First-principles data

Crystal; Case; Functional; Remark; Result
a Si dangling bond (backed by three Si) near the interface of Al2O3 on Si(001); 0.5 Å into the Si from interface 2, the lower (001) face of Si against Al2O3, total charge 0, reaction: Si• + H2 → Si-H + H; r2SCAN; "one path at one site in one model; the released atom ends up bonded, not free; the same calculation in HSE06 missed its lab check"; "initial-state energy relative to the isolated neutral dangling bond and gas-phase H2 0.10 eV; ETS − E(DB⁰) − E(H2, gas) 1.09 eV; ΔEFS vs. DB⁰ + H2(g) 0.14 eV; total-energy change from separated reactants to separated products 1.18 eV"
silicon dangling bond with two silicon back bonds and one oxygen back bond near the interface of lanthanum-doped HfO2 on SiO2/Si(001); 0.5 Å into the Si from interface 1, the upper (001) face of Si against SiO2, total charge 0, reaction: Si• + H2 → Si-H + H; RPBE; "one path at one site in one model; the released atom ends up bonded, not free; may include a change elsewhere in the stack; the same calculation in HSE06 missed its lab check"; "initial-state energy relative to the isolated neutral dangling bond and gas-phase H2 0.15 eV; ETS − E(DB⁰) − E(H2, gas) 1.19 eV; total-energy change from separated reactants to separated products 1.11 eV"
near-interface Si dangling bond with three N back-bonds at Si3N4 on both polar faces of Al0.25Ga0.75N; 1.0 Å into the amorphous Si3N4 from interface 2, the N face, (000-1), of Al0.25Ga0.75N against Si3N4, total charge 0, reaction: Si• + H2 → Si-H + H; HISS; "one path at one site in one model; not checked against measurements"; "initial-state energy relative to the isolated neutral dangling bond and gas-phase H2 0.13 eV; ETS − E(DB⁰) − E(H2, gas) 0.71 eV; total-energy change from separated reactants to separated products 0.50 eV"
SiO2 on Si(001) (model 3); Si dangling bond (backed by three Si, a centre of the Pb family) near the interface, 0.9 Å into the Si from interface 1, total charge 0, reaction: Si• + H2 → Si-H + H; r2SCAN+rVV10; "one path at one site in one model; the released atom ends up bonded, not free; the same calculation in HSE06 missed its lab check"; "initial-state energy relative to the isolated neutral dangling bond and gas-phase H2 -0.03 eV; ETS − E(DB⁰) − E(H2, gas) 1.10 eV; ΔEFS vs. DB⁰ + H2(g) 0.45 eV; total-energy change from separated reactants to separated products 1.20 eV"
(Ga2Al)≡N• dangling bond near the SiO2/polar Al0.25Ga0.75N interfaces; 0.8 Å into the Al0.25Ga0.75N from interface 2, the N face, (000-1), of Al0.25Ga0.75N against SiO2, total charge 0, reaction: N• + H2 → N-H + H; HISS; "one path at one site in one model; the start is hardly a minimum; the reactants have a lower arrangement; not checked against measurements"; initial-state energy relative to the isolated neutral dangling bond and gas-phase H2 0.59 eV
N3≡Si• dangling bond near the Si3N4/GaN(1-100) interface; 5.0 Å into the amorphous Si3N4 from interface 2, total charge 0, reaction: Si• + H2 → Si-H + H; r2SCAN+rVV10; "one path at one site in one model; the released atom ends up bonded, not free; an end point may not be fully relaxed; the bonds that change differ from those named; not checked against measurements"; "initial-state energy relative to the isolated neutral dangling bond and gas-phase H2 0.51 eV; total-energy change from separated reactants to separated products 0.87 eV"
interfacial Ge dangling bond (Si₂Ge back-bonds) at SiO2 on unstrained Si0.5Ge0.5(001); 1.4 Å into the Si0.5Ge0.5 from interface 1, total charge 0, reaction: Ge• + H2 → Ge-H + H; r2SCAN; "one path at one site in one model; the released atom ends up bonded, not free; the same calculation in HSE06 missed its lab check"; "initial-state energy relative to the isolated neutral dangling bond and gas-phase H2 0.19 eV; ETS − E(DB⁰) − E(H2, gas) 1.51 eV; ΔEFS vs. DB⁰ + H2(g) 0.58 eV; total-energy change from separated reactants to separated products 1.58 eV"
C_3≡Si• defect near the interface of SiO2 on the polar faces of 4H-SiC; 0.8 Å into the 4H-SiC from interface 1, the Si face, (0001), of 4H-SiC against SiO2, total charge 0, reaction: Si• + H2 → Si-H + H; HISS; "one path at one site in one model; the released atom ends up bonded, not free; the same calculation in HSE06 missed its lab check"; "initial-state energy relative to the isolated neutral dangling bond and gas-phase H2 0.08 eV; ETS − E(DB⁰) − E(H2, gas) 1.12 eV; ΔEFS vs. DB⁰ + H2(g) -1.33 eV; total-energy change from separated reactants to separated products 0.81 eV"